{"formula": "CuAu-ordered AgInS2", "xc": "MACE-MPA-0+D3(BJ) (machine-learned potential)", "remark": "without LO-TO splitting", "top optical phonon [cm-1]": 285}
{"formula": "In2Al4N3P3", "sg": "No. 156", "xc": "r²SCAN+SOC", "volume [Å³/atom]": 16.9}
{"formula": "CoPd5", "sg": "No. 189", "case": "+1.5% biaxial strain in the (10-10) plane", "xc": "PBEsol+DMFT", "largest lasting moment of a d shell in the paramagnet [μB]": 1.952, "largest instantaneous moment of a d shell [μB]": 2.070, "mass enhancement of the quasiparticles": 2.280}
{"formula": "Ti3Mo", "sg": "No. 71", "xc": "r²SCAN+SOC", "density of states within about 0.2 eV of the Fermi level [states/eV per atom]": 1.187, "mean Fermi velocity [10⁵ m/s]": 2.804}
{"formula": "SrMgSeTe", "sg": "R3m", "xc": "DFT-PBEsol", "hole mass (harmonic mean over directions) [m_e]": 0.406, "shear modulus (Hill average) [GPa]": 24.55, "Young's modulus (Hill average) [GPa]": 62.68, "elastic constant C11 [GPa]": 74.85, "elastic constant C12 [GPa]": 32.45}
{"formula": "Cd4MgS5", "sg": "R3m", "xc": "PET-OMat-S (machine-learned potential)", "bulk modulus [GPa]": 54}
{"formula": "ordered Sc0.2In0.8N", "sg": "No. 119", "xc": "MS-PBEl", "theoretical band gap [eV]": 0.25}
{"formula": "Pt2CuZn", "sg": "No. 25", "xc": "DFT-PBEsol", "bulk modulus [GPa]": 209}
{"formula": "Hf3Ru2Co", "sg": "No. 123", "xc": "DFT-PBEsol", "volume [Å³/atom]": 16.0}
{"formula": "TiIrPdCu", "sg": "No. 216", "xc": "r²SCAN+SOC", "energy of formation [eV/atom]": -0.52}
{"formula": "Y6Si3Te2S", "sg": "C2/m", "xc": "DFT-r2SCAN", "density of states within about 0.4 eV of the Fermi level [states/eV per atom]": 0.257, "highest zone-centre vibration of the computed cell [cm⁻¹]": 271.3, "energy of mixing from Y2SiTe and Y2SiS in the P4/mmm structure [meV/atom]": 5.190}
{"formula": "Nb3Co2Cu", "sg": "No. 164", "xc": "HISS", "theoretical band gap [eV]": 0.00}
{"formula": "CuS", "sg": "No. 186", "case": "+2.4% biaxial strain in the (0001) plane", "xc": "DFT-HSE06", "density of states within about 0.4 eV of the Fermi level [states/eV per atom]": 0.659, "energy relative to the unstrained cell [meV/atom]": 5.215, "mean in-plane stress, positive in tension [GPa]": 1.204}
{"formula": "Fr2CsScF6", "sg": "No. 87", "xc": "r²SCAN+SOC", "energy of formation [eV/atom]": -3.53}
{"formula": "BaBS3", "sg": "No. 1", "xc": "SevenNet-0 (machine-learned potential)", "remark": "without LO-TO splitting", "top optical phonon [cm-1]": 834}
{"formula": "ordered Mg0.2Cd0.8Te", "sg": "No. 160", "xc": "DFT (LDA)", "theoretical smallest direct gap [eV]": 0.880}
{"formula": "Sr4As", "sg": "No. 221", "xc": "LAK", "energy of formation [eV/atom]": -0.51}
{"formula": "YBr3", "sg": "No. 12", "xc": "rVV10", "volume [Å³/atom]": 34.4}
{"formula": "AlSb", "sg": "F-43m", "xc": "RS-DDH", "theoretical smallest direct gap [eV]": 1.948, "observed": "smallest direct gap = 2.22 eV (300 K, optical)"}
{"formula": "ordered Al0.25Ga0.75Se0.5S0.5", "sg": "No. 6", "xc": "HSE06+D3", "volume [Å³/atom]": 23.7}
{"formula": "Mg2NiAg", "sg": "No. 225", "case": "on the lattice of Mg2PtAg", "xc": "DFT-r2SCAN", "density of states within about 0.2 eV of the Fermi level [states/eV per atom]": 0.435, "mean Fermi velocity [10⁵ m/s]": 7.929, "largest spin moment on one atom [μB]": 0.000}
{"formula": "B5N3PAs", "sg": "No. 44", "xc": "DFT-r2SCAN", "lowest optical phonon at the zone centre (negative if imaginary) [cm⁻¹]": 181.3, "mean lattice thermal conductivity at 300 K [W/(m K)]": 75.04, "mean lattice thermal conductivity at 300 K with a single isotope of each element [W/(m K)]": 78.62}
{"formula": "ordered Ge0.125Si0.875", "sg": "No. 25", "case": "+3% uniaxial strain along [001], other dimensions held", "xc": "DFT (LDA)", "theoretical band gap [eV]": 0.33}
{"formula": "AuIrS2", "sg": "R-3m", "xc": "PET-OMat-S (machine-learned potential)", "bulk modulus [GPa]": 113}
{"formula": "ZnCdTi4O10", "sg": "Amm2", "xc": "DFT-r2SCAN", "volume [Å³/atom]": 13.8}
{"formula": "ordered AlP0.8Sb0.2", "sg": "No. 82", "xc": "DFT-PBEsol", "hole mass (harmonic mean over directions) [m_e]": 0.328, "shear modulus (Hill average) [GPa]": 41.52, "Young's modulus (Hill average) [GPa]": 105.9, "elastic constant C11 [GPa]": 125.2, "elastic constant C12 [GPa]": 50.45}
{"formula": "ordered SrS0.5Se0.5", "sg": "No. 123", "xc": "AFQMC", "cohesive energy [eV/atom]": 4.636}
{"formula": "BeZnGe2As4", "sg": "No. 121", "xc": "DFT-PBEsol", "bulk modulus [GPa]": 72}
{"formula": "TiPtCuAl", "sg": "No. 216", "xc": "DFT-PBEsol", "energy of formation [eV/atom]": -0.73}
{"formula": "RbSnAs", "sg": "No. 156", "xc": "DFT-PBEsol", "remark": "without LO-TO splitting", "top optical phonon [cm-1]": 208}
{"formula": "YScIn2N4", "sg": "No. 99", "case": "+2% biaxial strain in the (001) plane", "xc": "SevenNet-l3i5+D3(BJ) (machine-learned potential)", "remark": "without LO-TO splitting", "top optical phonon [cm-1]": 620}
{"formula": "ordered Ti0.5Hf0.5Ir", "sg": "No. 123", "xc": "DFT-r2SCAN", "phonon-limited resistivity at 300 K [μΩ cm]": 24.0}